Relaxed structures from a DFT study of TiF4 adsorbed on Al-terminated Al3Ti(110) precovered with 15.0 F per nm²

They can include metastable forms and reference structures, such as a clean host or a free molecule. Learned potentials proposed many of the starting structures, and made any amorphous part.

A slab (Al66F25Ti19), relaxed in rev-vdW-DF2 with the first 48 atoms held:
110
Lattice="10.842 0 0 -2.7105 12.9145 0 0 0 27.5" pbc="T T F"
Al 1.355 2.152 6
Al 4.066 2.152 6
Al 6.776 2.152 6
Al 9.487 2.152 6
Al -1.355 6.457 6
Al 1.355 6.457 6
Al 4.066 6.457 6
Al 6.776 6.457 6
Al -1.355 10.762 6
Al 1.355 10.762 6
Al 4.066 10.762 6
Al 6.776 10.762 6
Al 0 0 7.355
Ti 2.711 0 7.355
Al 5.421 0 7.355
Ti 8.132 0 7.355
Ti 0 4.305 7.355
Al 2.71 4.305 7.355
Ti 5.421 4.305 7.355
Al 8.132 4.305 7.355
Al 0 8.61 7.355
Ti 2.711 8.61 7.355
Al 5.421 8.61 7.355
Ti 8.131 8.61 7.355
Al 1.355 2.152 8.71
Al 4.066 2.152 8.71
Al 6.776 2.152 8.71
Al 9.487 2.152 8.71
Al -1.355 6.457 8.71
Al 1.355 6.457 8.71
Al 4.066 6.457 8.71
Al 6.776 6.457 8.71
Al -1.355 10.762 8.71
Al 1.355 10.762 8.71
Al 4.066 10.762 8.71
Al 6.776 10.762 8.71
Ti 0 0 10.066
Al 2.711 0 10.066
Ti 5.421 0 10.066
Al 8.132 0 10.066
Al 0 4.305 10.066
Ti 2.71 4.305 10.066
Al 5.421 4.305 10.066
Ti 8.132 4.305 10.066
Ti 0 8.61 10.066
Al 2.711 8.61 10.066
Ti 5.421 8.61 10.066
Al 8.131 8.61 10.066
Al 6.796 2.134 11.421
Al 1.399 2.202 11.437
Al 4.073 2.154 11.403
Al 1.35 6.472 11.382
Al 9.466 6.457 11.447
Al 1.348 10.776 11.409
Al 9.51 2.139 11.517
Al 4.06 6.416 11.47
Al 6.769 6.451 11.544
Al -1.36 10.778 11.479
Al 4.055 10.761 11.482
Al 6.77 10.766 11.549
Ti 5.475 4.219 12.64
Ti 2.675 0.034 12.735
Al 0.084 0.129 12.697
Ti 0.009 4.375 12.681
Al 5.316 8.5 12.706
Ti 8.107 8.617 12.674
Ti 5.445 12.912 12.696
Al 5.285 0.066 12.802
Al 8.161 4.186 12.761
Al 2.788 4.438 12.82
Al 0.09 8.627 12.793
Ti 2.705 8.607 12.757
F 6.609 0.097 14.04
Al 1.353 6.472 14.141
F -1.24 8.563 14.055
Al 3.931 2.213 14.181
Al 1.333 10.815 14.158
Al 6.734 10.771 14.339
F 0.616 3.186 14.421
F 7.046 8.968 14.484
F 6.362 12.532 14.542
Al 6.474 5.637 14.643
Al -1.162 5.655 14.735
Al 9.587 2.819 14.751
Al 6.445 2.994 14.794
Al 1.387 1.473 14.905
Al 3.779 7.245 14.856
Al 3.702 9.873 14.888
Al -1.056 11.71 14.864
F 8.081 6.388 15.188
F 7.98 2.193 15.354
F 5.29 10.528 15.425
F 8.213 10.98 15.376
F 5.238 1.938 15.575
F 2.709 2.444 15.645
F 0.032 6.682 15.577
F 5.353 6.684 15.585
F 0.065 10.508 15.572
F 2.602 11.092 15.586
F 10.496 1.57 15.681
F 2.628 6.118 15.673
F 9.568 4.239 15.919
F 6.637 4.363 16.003
F 1.594 0.076 16.143
F 3.754 8.575 16.162
F 1.174 4.287 17.274
F 4.126 4.539 17.411
Ti 2.568 4.97 18.122
F 2.415 6.699 18.42
F 2.556 4.215 19.707

A slab (Al66F25Ti19), relaxed in rev-vdW-DF2 with the first 48 atoms held:
110
Lattice="10.842 0 0 -2.7105 12.9145 0 0 0 27.5" pbc="T T F"
Al 1.355 2.152 6
Al 4.066 2.152 6
Al 6.776 2.152 6
Al 9.487 2.152 6
Al -1.355 6.457 6
Al 1.355 6.457 6
Al 4.066 6.457 6
Al 6.776 6.457 6
Al -1.355 10.762 6
Al 1.355 10.762 6
Al 4.066 10.762 6
Al 6.776 10.762 6
Al 0 0 7.355
Ti 2.711 0 7.355
Al 5.421 0 7.355
Ti 8.132 0 7.355
Ti 0 4.305 7.355
Al 2.71 4.305 7.355
Ti 5.421 4.305 7.355
Al 8.132 4.305 7.355
Al 0 8.61 7.355
Ti 2.711 8.61 7.355
Al 5.421 8.61 7.355
Ti 8.131 8.61 7.355
Al 1.355 2.152 8.71
Al 4.066 2.152 8.71
Al 6.776 2.152 8.71
Al 9.487 2.152 8.71
Al -1.355 6.457 8.71
Al 1.355 6.457 8.71
Al 4.066 6.457 8.71
Al 6.776 6.457 8.71
Al -1.355 10.762 8.71
Al 1.355 10.762 8.71
Al 4.066 10.762 8.71
Al 6.776 10.762 8.71
Ti 0 0 10.066
Al 2.711 0 10.066
Ti 5.421 0 10.066
Al 8.132 0 10.066
Al 0 4.305 10.066
Ti 2.71 4.305 10.066
Al 5.421 4.305 10.066
Ti 8.132 4.305 10.066
Ti 0 8.61 10.066
Al 2.711 8.61 10.066
Ti 5.421 8.61 10.066
Al 8.131 8.61 10.066
Al 6.792 2.134 11.416
Al 1.391 2.197 11.436
Al 4.069 2.153 11.403
Al 1.348 6.471 11.387
Al 9.463 6.456 11.449
Al 1.345 10.774 11.407
Al 9.505 2.137 11.518
Al 4.053 6.413 11.474
Al 6.765 6.449 11.539
Al -1.364 10.778 11.476
Al 4.053 10.765 11.491
Al 6.77 10.774 11.544
Ti 5.468 4.218 12.639
Ti 2.666 0.033 12.733
Ti 8.152 -0.001 12.714
Al 0.069 0.117 12.697
Ti 0 4.375 12.679
Al 5.311 8.498 12.71
Ti 2.701 8.613 12.75
Ti 8.107 8.615 12.654
Al 5.275 0.068 12.797
Al 8.153 4.189 12.761
Al 2.779 4.427 12.811
Al 0.084 8.623 12.802
F 6.591 0.128 14.042
F -1.265 8.57 14.056
Al 3.902 2.21 14.185
Al 1.341 6.463 14.154
Al 1.319 10.825 14.152
Al 6.688 10.794 14.331
F 0.602 3.179 14.415
F 6.957 8.961 14.412
F 6.301 12.539 14.599
Al 9.577 2.825 14.743
Al 6.448 5.624 14.652
Al -1.182 5.657 14.729
Al 6.427 2.983 14.784
Al -1.079 11.691 14.845
Al 1.373 1.456 14.897
Al 3.766 7.244 14.852
Al 3.679 9.865 14.889
F 8.056 6.369 15.205
F 8.195 10.932 15.326
F 7.968 2.204 15.364
F 5.267 10.505 15.444
F 5.208 1.949 15.578
F 2.586 6.123 15.604
F 0.003 6.689 15.573
F 5.325 6.667 15.603
F 0.044 10.5 15.563
F 2.578 11.082 15.586
F 10.477 1.567 15.676
F 2.673 2.44 15.654
F 9.595 4.24 15.928
F 6.582 4.346 16.019
F 1.556 0.051 16.131
F 3.719 8.565 16.169
F 6.916 0.059 17.318
F 6.895 12.027 17.689
F 8.949 1.884 18.23
Ti 8.373 0.221 18.287
F 5.287 12.719 19.953

A slab (Al66F25Ti19), relaxed in rev-vdW-DF2 with the first 48 atoms held:
110
Lattice="10.842 0 0 -2.7105 12.9145 0 0 0 27.5" pbc="T T F"
Al 1.355 2.152 6
Al 4.066 2.152 6
Al 6.776 2.152 6
Al 9.487 2.152 6
Al -1.355 6.457 6
Al 1.355 6.457 6
Al 4.066 6.457 6
Al 6.776 6.457 6
Al -1.355 10.762 6
Al 1.355 10.762 6
Al 4.066 10.762 6
Al 6.776 10.762 6
Al 0 0 7.355
Ti 2.711 0 7.355
Al 5.421 0 7.355
Ti 8.132 0 7.355
Ti 0 4.305 7.355
Al 2.71 4.305 7.355
Ti 5.421 4.305 7.355
Al 8.132 4.305 7.355
Al 0 8.61 7.355
Ti 2.711 8.61 7.355
Al 5.421 8.61 7.355
Ti 8.131 8.61 7.355
Al 1.355 2.152 8.71
Al 4.066 2.152 8.71
Al 6.776 2.152 8.71
Al 9.487 2.152 8.71
Al -1.355 6.457 8.71
Al 1.355 6.457 8.71
Al 4.066 6.457 8.71
Al 6.776 6.457 8.71
Al -1.355 10.762 8.71
Al 1.355 10.762 8.71
Al 4.066 10.762 8.71
Al 6.776 10.762 8.71
Ti 0 0 10.066
Al 2.711 0 10.066
Ti 5.421 0 10.066
Al 8.132 0 10.066
Al 0 4.305 10.066
Ti 2.71 4.305 10.066
Al 5.421 4.305 10.066
Ti 8.132 4.305 10.066
Ti 0 8.61 10.066
Al 2.711 8.61 10.066
Ti 5.421 8.61 10.066
Al 8.131 8.61 10.066
Al 1.337 10.761 11.339
Al 4.105 2.143 11.449
Al 9.476 2.143 11.429
Al 1.387 2.165 11.377
Al 6.778 2.154 11.365
Al 6.765 6.381 11.448
Al 9.451 6.428 11.447
Al 1.319 6.516 11.439
Al -1.382 10.786 11.43
Al 4.062 6.451 11.514
Al 4.037 10.806 11.484
Al 6.726 10.806 11.51
Ti -0.021 4.318 12.645
Ti 8.123 8.661 12.618
Ti 5.416 4.233 12.673
Al 2.704 4.461 12.709
Ti -0.057 12.899 12.706
Ti 8.127 0.083 12.821
Al 0.023 0.296 12.828
Al 8.113 4.117 12.796
Al 5.296 8.505 12.76
Al 0.049 8.655 12.845
Al 2.657 12.822 12.801
Ti 2.644 8.682 12.989
F 6.649 8.058 13.928
F -1.235 8.108 14.015
Al 1.158 10.957 13.97
F 6.381 0.976 14.058
Al 1.432 6.419 14.209
F 8.226 10.172 14.229
Al 4.054 10.638 14.197
F 3.061 1.419 14.298
F 0.595 3.063 14.329
Al 6.883 11.372 14.398
Al 3.876 3.09 14.694
Al 6.499 5.546 14.716
Al -1.179 5.635 14.691
Al 9.57 2.73 14.825
Al 6.484 2.765 14.772
F 5.594 12.586 14.835
Al 3.876 7.309 14.973
F 5.726 10.15 14.956
Al 1.395 1.562 15.177
F 8.099 6.289 15.276
Al -1.243 11.5 15.347
F 2.75 5.973 15.514
F 8.015 2.177 15.57
F 0.137 6.457 15.568
F 5.386 6.587 15.667
F 5.059 2.274 15.848
F 1.234 11.038 15.829
F 7.843 11.907 15.798
F 2.451 2.9 15.924
F 9.656 4.211 15.889
Ti 2.257 9.364 15.945
F -0.26 1.698 15.964
F 6.68 4.26 15.98
F 3.642 10.808 15.971
F 1.879 0.202 16.225
F 3.742 8.232 16.54
F -1.093 10.27 16.465
F 1.056 8.469 16.872

A slab (Al66F25Ti19), relaxed in rev-vdW-DF2 with the first 48 atoms held:
110
Lattice="10.842 0 0 -2.7105 12.9145 0 0 0 27.5" pbc="T T F"
Al 1.355 2.152 6
Al 4.066 2.152 6
Al 6.776 2.152 6
Al 9.487 2.152 6
Al -1.355 6.457 6
Al 1.355 6.457 6
Al 4.066 6.457 6
Al 6.776 6.457 6
Al -1.355 10.762 6
Al 1.355 10.762 6
Al 4.066 10.762 6
Al 6.776 10.762 6
Al 0 0 7.355
Ti 2.711 0 7.355
Al 5.421 0 7.355
Ti 8.132 0 7.355
Ti 0 4.305 7.355
Al 2.71 4.305 7.355
Ti 5.421 4.305 7.355
Al 8.132 4.305 7.355
Al 0 8.61 7.355
Ti 2.711 8.61 7.355
Al 5.421 8.61 7.355
Ti 8.131 8.61 7.355
Al 1.355 2.152 8.71
Al 4.066 2.152 8.71
Al 6.776 2.152 8.71
Al 9.487 2.152 8.71
Al -1.355 6.457 8.71
Al 1.355 6.457 8.71
Al 4.066 6.457 8.71
Al 6.776 6.457 8.71
Al -1.355 10.762 8.71
Al 1.355 10.762 8.71
Al 4.066 10.762 8.71
Al 6.776 10.762 8.71
Ti 0 0 10.066
Al 2.711 0 10.066
Ti 5.421 0 10.066
Al 8.132 0 10.066
Al 0 4.305 10.066
Ti 2.71 4.305 10.066
Al 5.421 4.305 10.066
Ti 8.132 4.305 10.066
Ti 0 8.61 10.066
Al 2.711 8.61 10.066
Ti 5.421 8.61 10.066
Al 8.131 8.61 10.066
Al 6.795 2.134 11.424
Al 1.395 2.2 11.435
Al 4.072 2.154 11.403
Al 1.351 6.474 11.389
Al 9.465 6.459 11.442
Al 1.346 10.775 11.408
Al 9.507 2.139 11.527
Al 4.058 6.418 11.475
Al 6.766 6.455 11.542
Al -1.362 10.776 11.483
Al 4.054 10.762 11.479
Al 6.77 10.765 11.551
Ti 5.471 4.222 12.642
Ti 2.672 0.034 12.736
Al 0.08 0.127 12.7
Ti 0.003 4.378 12.674
Al 5.316 8.508 12.703
Ti 2.706 8.616 12.747
Ti 8.103 8.618 12.681
Ti 5.442 12.909 12.698
Al 5.282 0.063 12.798
Al 8.153 4.211 12.752
Al 2.784 4.426 12.807
Al 0.095 8.622 12.798
F 6.604 0.086 14.04
F -1.235 8.536 14.056
Al 3.926 2.214 14.18
Al 1.359 6.458 14.158
Al 1.33 10.815 14.156
Al 6.743 10.751 14.349
F 0.616 3.186 14.414
F 7.08 8.958 14.508
F 6.35 12.509 14.539
Al 9.582 2.779 14.681
Al 6.461 5.624 14.658
Al -1.176 5.657 14.712
Al 6.441 2.983 14.784
Al 3.786 7.243 14.848
Al 1.394 1.479 14.911
Al 3.702 9.87 14.884
Al -1.054 11.718 14.871
F 8.072 6.359 15.212
F 7.978 2.182 15.319
F 5.296 10.502 15.431
F 8.216 10.989 15.387
F 5.236 1.929 15.569
F 2.711 2.463 15.635
F 2.604 6.124 15.601
F 0.024 6.655 15.577
F 5.339 6.664 15.608
F 0.061 10.508 15.574
F 2.601 11.084 15.587
F 10.489 1.557 15.655
F 9.588 4.203 15.909
F 6.607 4.339 16.02
F 1.601 0.086 16.15
F 3.738 8.567 16.159
F 0.77 3.744 17.738
F 9.473 5.721 18.205
F 8.885 2.845 18.261
Ti -0.756 4.102 18.555
F -0.414 4.067 20.276

A slab (Al66F25Ti19), relaxed in rev-vdW-DF2 with the first 48 atoms held:
110
Lattice="10.842 0 0 -2.7105 12.9145 0 0 0 27.5" pbc="T T F"
Al 1.355 2.152 6
Al 4.066 2.152 6
Al 6.776 2.152 6
Al 9.487 2.152 6
Al -1.355 6.457 6
Al 1.355 6.457 6
Al 4.066 6.457 6
Al 6.776 6.457 6
Al -1.355 10.762 6
Al 1.355 10.762 6
Al 4.066 10.762 6
Al 6.776 10.762 6
Al 0 0 7.355
Ti 2.711 0 7.355
Al 5.421 0 7.355
Ti 8.132 0 7.355
Ti 0 4.305 7.355
Al 2.71 4.305 7.355
Ti 5.421 4.305 7.355
Al 8.132 4.305 7.355
Al 0 8.61 7.355
Ti 2.711 8.61 7.355
Al 5.421 8.61 7.355
Ti 8.131 8.61 7.355
Al 1.355 2.152 8.71
Al 4.066 2.152 8.71
Al 6.776 2.152 8.71
Al 9.487 2.152 8.71
Al -1.355 6.457 8.71
Al 1.355 6.457 8.71
Al 4.066 6.457 8.71
Al 6.776 6.457 8.71
Al -1.355 10.762 8.71
Al 1.355 10.762 8.71
Al 4.066 10.762 8.71
Al 6.776 10.762 8.71
Ti 0 0 10.066
Al 2.711 0 10.066
Ti 5.421 0 10.066
Al 8.132 0 10.066
Al 0 4.305 10.066
Ti 2.71 4.305 10.066
Al 5.421 4.305 10.066
Ti 8.132 4.305 10.066
Ti 0 8.61 10.066
Al 2.711 8.61 10.066
Ti 5.421 8.61 10.066
Al 8.131 8.61 10.066
Al 6.718 6.495 11.322
Al 6.822 2.14 11.43
Al 1.365 2.175 11.41
Al 4.08 2.179 11.361
Al 9.46 6.429 11.41
Al 6.741 10.732 11.437
Al 9.546 2.126 11.494
Al 1.332 6.419 11.477
Al 4.024 6.462 11.509
Al -1.347 10.709 11.502
Al 1.349 10.756 11.53
Al 4.084 10.732 11.571
Ti 0.013 4.324 12.64
Al 8.034 4.433 12.635
Ti 2.708 0.085 12.729
Al 2.758 4.223 12.745
Ti 5.41 4.338 12.676
Al 8.146 12.728 12.664
Al -0.117 8.494 12.773
Ti 8.044 8.546 12.763
Ti 2.573 8.554 12.784
Ti 8.264 0.107 12.9
Al 5.267 8.551 12.948
Al 2.903 12.864 12.876
Al 6.713 6.402 13.952
F 4.128 1.183 14.082
F 9.097 3.903 14.078
F 6.007 2.975 14.291
Al 1.426 6.7 14.344
Al -1.474 10.713 14.275
F 1.483 0.945 14.355
Al 1.464 2.701 14.397
F 7.926 9.675 14.523
Al 1.375 10.366 14.492
F 0.275 11.86 14.512
F 2.695 11.724 14.58
Al 9.344 2.106 14.738
F -0.182 5.883 14.737
Al 4.251 5.636 14.773
Al 9.191 7.095 14.906
Al 4.341 2.78 15.041
Al 4.701 11.507 15.034
Al 7.194 12.338 15.133
Al 6.828 1.304 15.156
F 2.445 5.396 15.181
F -0.293 9.759 15.202
F 0.022 2.967 15.417
F 7.835 5.955 15.39
Ti 3.098 8.513 15.485
F 2.692 2.628 15.746
F -2.055 11.701 15.681
F 4.428 9.912 15.759
F 7.982 2.467 15.939
F 4.322 7.011 15.949
F 4.592 4.302 16.012
F 1.549 7.457 16.037
F 9.958 0.89 16.104
F 5.331 1.755 16.152
F 1.965 9.986 16.163
F 6.261 11.322 16.195
F 4.196 12.767 16.284
F -1.34 7.698 16.427
